DFT results

NbRu3Si2 (space group P4/mmm), Mo atom occupying a Nb lattice site, 1 out of 4 by HSE06 -> DOS within ~0.4 eV of EF 0.370 states/eV per atom
B4Y (space group P4/mbm), Br atom occupying a B lattice site (site 2 of 3), x_Br = 6.25% by PBEsol -> DOS within ~0.4 eV of EF 0.219 states/eV per atom
TaMo3 (space group P4/nmm), W substituting for Ta, 1 in 8 by BEEF-vdW -> DOS within ~0.4 eV of EF 0.513 states/eV per atom
PtRh2 (space group Pnma) by r2SCAN+SOC -> DOS within ~0.4 eV of EF 1.459 states/eV per atom